Calculated properties

The reaction MoCl5 → MoCl4* + Cl* at a full inhibitor layer of methanesulfonic acid (bound by MeSO3H + OH* → CH3SO3* + H2O; 3.6 per nm²), less one molecule per cell, on amorphous Al$_{2}$O$_{3}$ with 7.2×10¹⁴ OH/cm² (10 Pa gas pressure, 1.11 nm² cell) was studied in transition-state theory on r2SCAN+rVV10 (remark: not checked against measurements; an unconfirmed saddle; one patch of a glass that a learned potential made; the slab has a lower form; with estimated vibrations), where its log10(A / s⁻¹) for the reaction from the adsorbed state at 400 °C equals 11.1 and its log10 k$_{fwd}$ (k$_{fwd}$ in s⁻¹, adsorbed reactant) at 400 °C equals 5.8. W-doped InGaZnO$_{4}$ (R3m, 11.1% of Zn sites substituted, 1.4×10²¹ cm⁻³) (crystalline, separate Ga and Zn layers, periodic dopants (q = 0, site sym. m), undoped r2SCAN cell, w/o SOC) was studied in LAK on r2SCAN geometries (remark: not checked against measurements), where its energy shift on doping of the lowest component of the split valence band maximum in the majority-spin channel equals -0.215 eV, its spectral weight carried by the lowest level split from the top of the valence band, for majority spin equals 61 %, its doping-induced energy shift of the second-lowest VBM sublevel, majority spin equals 4.612 eV and its spectral weight of the 2nd-lowest sublevel of the split VB edge for majority spin equals 12 %. Within r2SCAN+rVV10, the reaction O-H* + Hf(NMe2)4 → O-Hf(NMe2)3* + HNMe2 (Hf(NMe2)4 = tetrakis(dimethylamido)hafnium) at a full inhibitor layer of 1,2,4-triazole (bound by triazole + OH* → C2H2N3* + H2O; 3.4 per nm²), less one molecule per cell, on amorphous SiO2 with 4.1 OH per nm² (1.45 nm² cell) (remark: not checked against measurements; one patch of a glass that a learned potential made; the slab has a lower form) is found to have a reaction energy from the separated reactants to the adsorbed products of -1.66 eV and an overall reaction energy, separated reactants to separated products of -1.28 eV. the gas-phase reaction PH3 → PH2 + H was studied in a collision-limit estimate on CCSD(T)//PBE0-D3(BJ) (remark: not checked against measurements), where its log10 of the upper limit to the high-pressure-limit rate constant (s⁻¹) at 200 °C equals -21.0, its log10 of the upper limit to the high-pressure-limit rate constant (s⁻¹) at 300 °C equals -14.4 and its log10 of the upper limit to the high-pressure-limit rate constant (s⁻¹) at 400 °C equals -9.7. the aqueous oxidation of the Ge-Ge bond of Ge(SiH3)2(OH)-GeH3 (a cluster model of SiGe) by peracetic acid (+3 explicit H2O, 1 M etchant, 1-step oxidation) was studied in PBE0-D3(BJ)/SMD//B3LYP-D4 (remark: this method missed its lab check; B3LYP-D4 and ωB97M-V disagree, so the saddle may be misplaced; ωB97M-V's barriers for Ge and SiGe are far above those from measured etch rates), where its ΔG‡ at 25 °C (maximum rise in G from the reactants or any prior minimum) equals 115.5 kJ/mol and its log₁₀(k$_{TST}$/s⁻¹) per bond (25 °C, [etchant] = 1 M) equals -7.4. Within scalar-relativistic r2SCAN, an isolated neutral Mg–Pt atom pair (most stable electronic state found within the spin-unrestricted approach) is found to have a twice the total spin projection (2S_z) at 1.5 Å of 0.00, a twice the total spin projection (2S_z) at 1.6 Å of 0.00, a twice the total spin projection (2S_z) at 1.8 Å of 0.00 and a twice the total spin projection (2S_z) at 2 Å of 0.00. Within HSE06+rVV10 on r2SCAN+rVV10 geometries, one Ir atom on free-standing monolayer InSe with one Se vacancy in the upper face (remark: not checked against measurements) is found to have a cross-layer diffusion barrier from the global-minimum site of 3.50 eV. The reaction O-H* + Hf(NMe2)4 → O-Hf(NMe2)3* + HNMe2 (Hf(NMe2)4 = tetrakis(dimethylamido)hafnium) at a full inhibitor layer of trimethoxy(propyl)silane (bound by Si(nPr)(OMe)3 + H* → SiC5H13O2* + CH4O; 1.8 per nm²) on TiN(111) capped by 1 ML O in the next-layer N positions, with one in three O bearing H (simulation cell cross-section 1.62 nm²) was studied in r2SCAN+rVV10 (remark: an unconfirmed saddle), where its H–N distance between the reacting atoms in the transition state equals 1.02 Å, its Hf–O distance between the reacting atoms in the transition state equals 2.33 Å, its O–H distance between the reacting atoms in the transition state equals 2.29 Å and its Hf–N distance between the reacting atoms in the transition state equals 2.35 Å. scission of CH$_{3}$NH* into CH$_{2}$NH* and H* on γ-TiAl(110) terminated by Al was studied in rev-vdW-DF2 (remark: this method missed its lab check), where its reaction barrier measured from the adsorbed reactant equals 1.40 eV. Within HSE, an interstitial Mo atom in monoclinic hafnium oxide (P2$_{1}$/c, monoclinic) (charge +1, spin 1/2, about C1 symmetry, nucleus: O with 3 Hf at 2.03 to 2.12 Å, 2.93 Å from the atom with the most spin) is found to have a spin-up minus spin-down p occupation in the atom's PAW sphere of 0.016 electrons. Within RPBE//rev-vdW-DF2, the reaction TiCpCl3* → TiCpCl2* + Cl* on Si-terminated C54-TiSi2(111) (remark: this method puts whole depositions too far uphill) is found to have a ΔE$_{rxn}$ (species adsorbed separately) of 0.21 eV. Within PBE0-D3(BJ) on r2SCAN+rVV10 geometries, the reaction Si-O + H2O → Si-OH + H-O of one molecule with one Si-O bond in CaMgSi$_{2}$O$_{6}$ (amorphous) (single site chosen for a low-energy product: bond length 1.91 Å, Si under attack bound to 5 O, departing O bound to 2 Si and 1 Mg with angles of 93° and 138° to that bond) (remark: barely checked against measurements; a learned potential made the glass; other bonds change too; probably about 0.2 eV too low, to judge by coupled cluster on molecules; the search is unsure in glasses with a metal; the highest of 2 saddles) is found to have a transition state energy E$_{TS}$ (referenced to the free gas and pristine glass) of 0.44 eV. An I atom (bonded to Si, and to 2 Ru and Al of the surface; one of 2 alike) of intact adsorbed SiI4 on bare RuAl(110) (coverage 1.00 per nm²) was studied in r2SCAN on r2SCAN+rVV10 geometries (remark: at best metastable, as a reacted form is lower), where its ground-state Bader charge of I equals -0.32 e, its QTAIM charge of I in the presence of the core hole, including the hole's charge equals -0.04 e and its change in adsorbate Bader electron population from the ground state to the core-hole state (overestimates electron transfer) equals 0.75. one Co atom on a substrate-free 1H-NbS$_{2}$ single layer with an isolated S vacancy in the upper atomic plane of S was studied in r2SCAN+rVV10 on rev-vdW-DF2 geometries (remark: this method missed its lab check; noisy, as this method makes the sheet falsely magnetic), where its binding strength at the deepest site, measured from the isolated atom (positive if bound) equals 4.16 eV, its penetration transition-state energy vs. free atom equals -2.23 eV, its energy of the lowest-energy site referenced to the adatom on the pristine sheet equals -0.21 eV and its energy relative to an adatom on the pristine sheet at the transition state for passing through equals 1.73 eV. the aqueous cleavage of the Si-N bond of Si(NHSiH3)2F-NHSiH3 (a cluster model of silicon nitride) by acid hydrolysis with H3O⁺ (3 further explicit waters, etchant at 1 mol/L, associative path) was studied in DLPNO-CCSD(T)/CBS//B3LYP-D4 plus ωB97M-V/SMD solvation (remark: this method missed its lab check), where its relative free energy ΔG of the adduct INT3 at 25 °C with the separated reactants as reference equals 7.4 kJ/mol, its Gibbs free energy of the fourth transition state (Si-N bond cleavage) relative to the separated reactants at 25 °C equals 20.6 kJ/mol and its relative Gibbs energy of the post-reaction complex (25 °C, separated reactants as zero) equals -31.9 kJ/mol. cyclo[C(CH$_{2}$CH$_{3}$)CH$_{2}$CH$_{2}$CH$_{2}$CH]* on Co(0001) was studied in RPBE//rev-vdW-DF2 (remark: the same calculation in rev-vdW-DF2 missed its lab check), where its adsorption energy, with more negative values meaning stronger binding equals 0.73 eV and its formation energy relative to CH$_{4}$(g) and H$_{2}$(g) equals 7.52 eV. Within a mean-field microkinetic model on optB88-vdW//rev-vdW-DF2 (worse than guessing on published processes), thermal ALD of Mo on Mo(110) from MoOF4, then CO (doses: 10 Pa for 2 s then 100 Pa for 10 s, with 5 s purges) (remark: this model missed its lab check; saturation is unsure, as dense layers rebuild the surface; no growth of Mo, with solid MoO2 favoured; that may be false, as this functional puts deposition too far uphill) is found to have a net number of Mo atoms deposited per unit area per cycle at 100 °C of 0.00 atoms/nm², a net number of Mo atoms deposited per unit area per cycle at 200 °C of 0.00 atoms/nm², a net number of Mo atoms deposited per unit area per cycle at 300 °C of 0.00 atoms/nm² and a net number of Mo atoms deposited per unit area per cycle at 400 °C of 0.00 atoms/nm². Au$_{2}$Sr$_{3}$ (R-3, rhombohedral) (relaxed using the r2SCAN functional) was studied in HSE06 + Boltzmann transport with a constant mean free path (remark: the same calculation in r2SCAN missed its lab check; the mean Hall coefficient's sign depends on the scattering that is assumed), where its low-field ordinary Hall constant at 295 K for a field applied along the a direction (positive if hole-like) equals 3.26 ×10⁻¹⁰ m³/C, its ordinary weak-field Hall coefficient at 295 K with the field along the c axis (negative for electron-like carriers) equals 7.43 ×10⁻¹⁰ m³/C and its direction-averaged initial slope dρ_H/dB of the ordinary Hall resistivity at 295 K (negative if electron-like) equals 4.65 ×10⁻¹⁰ m³/C. Within r²SCAN, amorphous Ga_1Zn_1O_x (remark: a learned potential made the glass) is found to have a fraction of Ga atoms with coordination number 4 of 81 %, a fraction of Ga atoms with coordination number 5 of 18 % and a fraction of Ga atoms with coordination number 6 of 0 %. Within r2SCAN+rVV10, wurtzite Al$_{0.75}$Sc$_{0.25}$N with Zn on 4.17% of the cation sites and O on 4.17% of the anion sites (cell and ions relaxed to zero stress, one Al$_{34}$Sc$_{12}$Zn$_{2}$N$_{46}$O$_{2}$ SQS cell, single ferroelectric domain) is found to have a frozen-ion piezoelectric stress coefficient e33 of -0.51 C/m2, a relaxed-ion minus clamped-ion piezoelectric constant e33 of 2.76 C/m2 and a clamped-ion C33 of 387 GPa. Within HSE, wurtzite AlN alloyed with La at 25% of the cation sites (cell and ions relaxed to zero stress, one Al$_{36}$La$_{12}$N$_{48}$ SQS cell, single ferroelectric domain) (remark: not checked against measurements) is found to have an elastic tensor component C$_{11}$ of 250 GPa, an elastic tensor component C$_{12}$ of 115 GPa, an elastic tensor component C$_{13}$ of 100 GPa, an elastic tensor component C$_{33}$ of 273 GPa and an elastic tensor component C$_{44}$ of 69 GPa. Within RPBE//r2SCAN+rVV10, the reaction HBr(g) → HBr(surface, split or whole) on HBr-covered rutile TiO$_{2}$(110) (7.8 HBr/nm², initially bare) (1.15 nm^2 surface supercell) (remark: not checked against measurements; sensitive to the slab's thickness) is found to have a mean reaction energy between zero coverage and this coverage of -0.16 eV and a mean ΔE$_{rxn}$ from 5.2 nm⁻² up to this coverage of -0.31 eV. Within LC-ωPBE-D3(BJ)/SMD//B3LYP-D4, Si-Sn bond oxidation in SiGeSn (modeled as a SiH$_{2}$(OH)-SnH$_{3}$ cluster) by peracetic acid (PAA) in aqueous solution (alternative path (not the lowest found) via multi-step oxidation, 3 extra explicit waters, 1 M etchant) (remark: this method missed its lab check; the vibrations don't confirm a saddle) is found to have a ΔG‡ at 25 °C (maximum rise in G from the reactants or any prior minimum) of 106.1 kJ/mol. Within r2SCAN+rVV10, the VN(110)/wz-AlN(0001)/VN(110) stack in short circuit (t$_{FE}$ = 8 cation layers, VN (rock salt) strained to the FE, abrupt interfaces, single domain) (remark: not checked against measurements) is found to have a minor principal strain imposed on the electrode to fit the film (positive in tension) of -7.3 % and an upper principal value of the electrode's lattice-mismatch strain when fitted to the film (positive if stretched) of -5.4 %.